DFT results

According to r2SCAN, near-interface oxygen vacancy in a-Al₂O₃/a-InGaZn₄O₇ (site with 1 Al, 1 In and 1 Zn neighbors in amorphous InGaZn₄O₇, 0.2 Å away from interface 2) (remark: one site in one model; shallow levels aren't counted; a lower structure may be missing) has a stable charge q between the valence and conduction band edges of a-InGaZn₄O₇ of 2 e.

At the HISS level, interstitial H near the interface of amorphous HfO2 on amorphous InGaZn4O7 (1.6 Å into the amorphous InGaZn4O7 from interface 2, bonded to 1 O at charge +1, bonded to 1 Hf + 2 Zn at charge -1) (remark: one site in one model; shallow levels aren't counted) shows a stable charge q between the valence and conduction band edges of a-InGaZn₄O₇ of 1 e.